First-principles data

1. 4-atom In cluster on the clean buckled-dimer Ge(100)-p(2×2) surface, lowest form found, unreacted with the surface: DFT (PBEsol) (remark: the same calculation in r2SCAN+rVV10 missed its lab check) binding energy per atom against isolated adatoms (positive if bound) 0.27 eV, binding energy per atom against free atoms (positive if bound) 2.85 eV, energy to split into adsorbed clusters of 2 and 2 atoms 0.12 eV
2. initially adsorbate-free Mo(100) slab with F added at an areal density of 2.5 nm⁻², recoil ejection of Mo from the surface, kick along the outward normal to the Mo atom, which has 9 Mo-Mo and 1 Mo-F bonds to the surface and lies 1.70 Å below the highest atom, 0.79 nm² cell at 0 K, one trajectory after a recoil of 7.291 eV: r²SCAN molecular dynamics magnetic moment within the Mo's atomic spheres (at 15.09 fs) 0.00 μB, magnetic moment within the Mo's atomic spheres (at 32.52 fs) 3.27 μB, magnetic moment within the Mo's atomic spheres (at 51.47 fs) 3.90 μB, magnetic moment within the Mo's atomic spheres (at 71.09 fs) 4.19 μB, magnetic moment within the Mo's atomic spheres (at 100.51 fs) 4.38 μB, magnetic moment within the Mo's atomic spheres (at 133.2 fs) 4.46 μB
3. amorphous Ga-Zn oxide (Ga:Zn = 1:2), Zn atom (with a share of the trapped electrons; neighbours O at 1.94 and 1.94 Å; nearest metal Ga at 2.47 Å; 1.29 Å from the defect) at an O vacancy (charge 0; the missing O was bonded to 1 Ga and 2 Zn; nearest metals Zn at 1.3 Å, Ga at 1.6 Å, Zn at 2.2 Å, Zn at 3.4 Å and Ga at 3.4 Å): HSE06 ΔSCF on r²SCAN geometries (remark: not checked against measurements; a learned potential made the glass) core-level Zn 2p binding-energy shift (relative to its element's mean in the defect-free film) -0.03 eV
4. AlSb (space group F-43m), in shear on (111) along [11-2], other stresses relaxed: r2SCAN meta-GGA (remark: not checked against measurements) engineering shear strain at the peak stress 35 %
5. free-standing HfO<sub>2</sub> slab (parent phase: antipolar orthorhombic Pbca, orientation: (100), cation layers: 6), indexed on a 10.0 × 5.2 × 5.0 Å cell, with 4 H2O taken up on each face per 26 Å² cell: r²SCAN on r²SCAN+rVV10 geometries (remark: the same calculation in r2SCAN+rVV10 missed its lab check; the bare film is only metastable) energy change from the bare film (per H2O taken up, negative if favorable) -1.238 eV
6. the aqueous cleavage of the Ga-O bond of Ga(OH)2(H2O)-OZn(OH)(H2O)2 (a cluster model of an oxide of In, Ga, Zn or Sn, such as IGZO or ITO) by oxalic acid, 3 further explicit waters, etchant at 1 mol/L, a path on which the metal first binds the new group: PBE0-D3(BJ)/SMD//B3LYP-D4 (remark: this method missed its lab check; includes the metal's uptake of water; the metal may hold too few waters; forms with a further bridge, which can be much lower, were left out) Gibbs energy of the reactant complex relative to the separated reactants (25 °C) -58.9 kJ/mol, Gibbs energy of the first transition state relative to the separated reactants (Ga-O forms, 25 °C) -21.8 kJ/mol, Gibbs energy of the third transition state relative to the separated reactants (Ga-O breaks and H transfer, 25 °C) -18.1 kJ/mol
7. GaAlAs<sub>2</sub> (space group P-4m2) with 6.25% of the As atoms replaced by Si (1.4×10²¹ cm⁻³), ordered alloy, periodic array of neutral dopants, at the undoped r2SCAN lattice, no spin-orbit coupling: LAK on r²SCAN geometries (remark: the same calculation in HSE06 missed its lab check) optical effective mass along c (undoped host with as many holes in rigid bands) 0.527 m_e, optical effective mass perpendicular to c (undoped host with as many holes in rigid bands) 0.525 m_e
8. P6_3mc InN with a substitutional Te_N concentration of 4.5×10²⁰ cm⁻³ (1.39% of N sites), periodic array of neutral dopants, at the undoped r2SCAN lattice, no spin-orbit coupling: LAK on r²SCAN geometries (remark: not checked against measurements) Fermi level above the conduction band edge 1.171 eV